DFT results

PBEsol on HSE06 geometries predicts that the (In_Ga + Mn_Ga) complex in wurtzite GaN (charge +2, spin 1, about C1 symmetry, nucleus: In with 4 N at 2.08 to 2.18 Å, part of the defect, 3.25 Å from the atom with the most spin) (remark: the isotropic part lacks core polarization) has a ¹¹⁵In isotropic hyperfine constant of 44.4 MHz and an anisotropic ¹¹⁵In hyperfine interaction constant b (A∥ = a + 2b) of 4.35 MHz. HSE06 gives wurtzite GaN with Ca on 12.5% of the cation sites and Ge on 12.5% of the cation sites (stress-free, one quasi-random Ga36Ca6Ge6N48 cell, single domain) (remark: the same calculation in r2SCAN+rVV10 missed its lab check) a piezoelectric charge constant d33 of 3.8 pm/V, a piezoelectric charge constant d31 of -1.8 pm/V, a piezoelectric charge constant d15 of -3.6 pm/V and a film piezoelectric modulus d33,f under substrate clamping, along c of 2.68 pm/V. r2SCAN-D4/SMD//B3LYP-D4 predicts that aqueous Ga-P scission with HF as the etching species (Ga(OH)2(H2O)-PH2 cluster for GaP) (4 extra explicit H2O, [etchant] = 1 M, incoming ligand coordinates to the metal first) (remark: this method missed its lab check; includes the metal's uptake of water; the metal may hold too few waters) has a ΔG_rel of the first intermediate vs. separated reactants, bond still intact, metal without any new group except water, 25 °C of -7.7 kJ/mol. r2SCAN predicts that an O atom (bonded to 3 In and 1 Ga; 2.94 Å from the defect) at an O vacancy holding one H (charge +1; as H on metal; the missing O was bonded to 4 In; nearest metals In at 2.0 Å, In at 2.2 Å, In at 2.4 Å, In at 2.6 Å and In at 3.3 Å) in amorphous In-Ga mixed oxide with a molar In-to-Ga ratio of 3:1 (remark: not checked against measurements; a learned potential made the glass; without the cell's charged background, about 0.2 eV higher per unit of positive charge; with the core hole its sign may differ) has an initial-state oxygen 1s core-electron binding energy minus its mean value in the film without defects of 0.65 eV and an initial-state oxygen 1s core-electron binding energy minus that of the same atom without the defect of 0.06 eV. optB86b-vdW on r2SCAN geometries gives vacancy-mediated migration of Bi in MoP (P-6m2) (substituting for P, as a complex with a vacant P site) (remark: not checked against measurements) a solute–vacancy binding energy (positive = attractive) of 0.17 eV. LDA on r2SCAN+rVV10 geometries gives a free-standing (111) film of 5 cation layers cut from polar orthorhombic (Pca21) HfO2 (polar axis c, 1×2 cell, with 1 × (O²⁻ added on the positive face and O²⁻ taken off on the negative face) per 90 Å² cell) (remark: not checked against measurements) a ΔE per added surface charge pair vs. the bare slab (ΔE < 0 is favorable) of -0.960 eV and a difference in vacuum energy level, positively poled face minus negatively poled face of 0.36 eV. r2SCAN with a full core hole gives an O atom (neighbours Ga at 1.83 Å (which has 4 O), Zn at 1.93 Å (4 O), Zn at 1.94 Å (4 O)) in amorphous Ga-Zn mixed oxide with a molar Ga-to-Zn ratio of 1:5 (quenched sample no. 2, free of defects, convolved with a 1 eV broadening function, energies calibrated on the observed peak of ZnO) (remark: such values missed their lab check; a learned potential made the glass) an O K-edge absorption onset at a cross section of 0.25 Mb of 532.07 eV, a centre of gravity of the oxygen K-edge X-ray absorption spectrum over 528–548 eV of 538.82 eV, an energy of the 1st of 3 peaks in the oxygen K-edge X-ray absorption spectrum of 534.5 eV, an O K-edge XAS peak position (peak 2 of 3) of 542.6 eV and an O K-edge photoabsorption peak location (no. 3 of 3) of 545.6 eV. r2SCAN ΔSCF on r2SCAN+rVV10 geometries predicts that an In atom (in C2H6In; bonded to 2 C, and to 2 O of the surface) of the adsorbed product of the step InMe3 → InMe2* + Me* on O(2×1)/Mo(110) with threefold-hollow adsorption at θ_O = 0.5 (adsorbate coverage of 0.89 per nm²) (remark: its lab check passed, but had no case like this; its calibration, in a metal, may not carry over; the product may have lower forms) has a BE(In 3d5/2) relative to the Fermi edge with single-line experimental calibration of 445.18 eV.